Simulation summary

r²SCAN run on amorphous phase of In-Ga-Zn-O with 1:1:2 cation stoichiometry, 12 O atoms (those within 4 Å of the defect) at interstitial H (charge -1; as H on metal; nearest metals Ga at 1.7 Å, In at 1.9 Å, Zn at 2.7 Å, In at 3.1 Å and Zn at 3.2 Å) (remark: not checked against measurements; a learned potential made the glass; usually not the lowest form at this charge; without the cell's charged background, about 0.2 eV higher per unit of positive charge) finished: mean O 1s binding energy shift in the initial-state approximation, relative to the same atoms without the defect = 0.10 eV